First-principles data

[r2SCAN+D3(BJ)] AgAuS (space group P21/m, No. 11): calculated largest E_g near the Fermi energy = 0.463 eV, calculated E_LUMO − E_HOMO = 0.463 eV
[WC] K5LiAs2 (space group R-3m, No. 166): cell volume per atom = 32.2 Å^3/atom
[r2SCAN+rVV10] Ni5Zn2As (space group I4/mmm, No. 139), (100) surface plane, thickness t = 9.0 Å: calculated electronic band gap = 0.00 eV
[DFT (r2SCAN)] Mg2Sn5 (space group P4/mbm, No. 127), (100) surface plane, thickness t = 5.2 Å: electron work function = 4.19 eV
[sX-LDA] Rb2LiAlF6 (space group P-3m1, No. 164), (11-20) surface plane, thickness t = 11.7 Å: calculated electronic band gap = 7.99 eV
[DFT (r2SCAN)] CuAl2AsSe2 (space group F222, No. 22): lattice parameter a = 5.589 Å, cell parameter along the b axis = 5.590 Å, c lattice constant = 16.91 Å, ρ_calc = 4.405 g/cm^3, mean nearest-neighbor separation = 2.423 Å, mean separation ⟨d⟩ between arsenic and its 4 closest neighbors = 2.438 Å
[DFT-PBEsol] Ga2Al10AsP7Sb4 (space group Cm, No. 8): ΔH_f = -0.30 eV/atom
[vdW-DF3-opt2] Zn2In3 (space group P4/mbm, No. 127), (100) surface plane, thickness t = 10.8 Å (remark: doubtful: it includes the strain energy of another functional's geometry): surface energy = 0.63 J/m^2
[hybrid DFT (HSE06)] Fr5HF4 (space group I4/m), neutral F vacancy, 30-atom cell, from the pure elements: defect formation energy = 5.82 eV
[PET-OMat-S+D3(BJ) (machine-learned potential)] BeHgZnTe3 (space group Imm2, No. 44): ΔH_f = -0.22 eV/atom
[DFT (LDA)] GaSi2P (space group I-42d, No. 122): cell volume per atom = 19.6 Å^3/atom
[DFT (r2SCAN)] HfZrSn2S8 (space group I-4m2, No. 119) (remark: doubtful): effective mass of electrons = 0.18 m_e
[DFT (LDA)] rhombohedral B13C2, gallium on the boron site (next to 5 B and 1 C), site fraction 1/52 (remark: doubtful: it includes the strain energy of another functional's geometry): substitutional energy = 2.54 eV
[OFR2] Ti5Al11 (space group P4mm, No. 99), zinc on the aluminum site (site 7 of 7), site fraction 1/22: N(E) within ~0.4 eV of E_F = 0.469 states/eV per atom
[DFT (r2SCAN)] La8Rh5Co (space group I-4), Pd substituting for Rh (site 1 of 2), 1 in 10: lattice parameter a = 8.946 Å, c lattice constant = 9.010 Å, avg. dopant–NN distance (4 neighbors) = 2.917 Å, relative change in volume per atom = 0.612 %
[DFT (r2SCAN)] Sc3RhGaAl2Sn2, (010) film, about 12 Å thick ({10-10} on the underlying hexagonal axes), with Hf for the outermost Sc: calculated electronic band gap = 0.00 eV
[r2SCAN+rVV10] Mg2CoBr6 (space group P-31m), sheet, 2 layers: cleavage energy = 0.21 J/m^2
[HISS] K2CuNbSe4 (space group Fddd, No. 70), (100) surface plane, thickness t = 7.1 Å: CBM depth below vacuum = 3.67 eV
[DFT-PBEsol] GaAl3N3Sb, sheet (remark: doubtful): electron work function = 4.61 eV
[DFT (LDA)] Y3Fe2Ge7 (space group P2/m, No. 10): N(E) within ~0.4 eV of E_F = 0.580 states/eV per atom
[optB88-vdW] Nb2Ir2In (space group P4/mbm, No. 127), germanium on the indium site, site fraction 1/6: N(E) within ~0.4 eV of E_F = 0.527 states/eV per atom
[DFT (LDA)] Ir8Co (space group I4/mmm, No. 139), (110) surface plane, thickness t = 11.4 Å: N(E) within ~0.2 eV of E_F = 1.173 states/eV per atom
[DFT-PBEsol] CaRhSn2 (space group Cmcm, No. 63), (001) surface plane, thickness t = 14.9 Å: surface energy = 1.05 J/m^2
[DFT-PBEsol] Ti6CoCu5 (space group Cmm2, No. 35), (010) surface plane, thickness t = 12.9 Å: surface energy = 1.88 J/m^2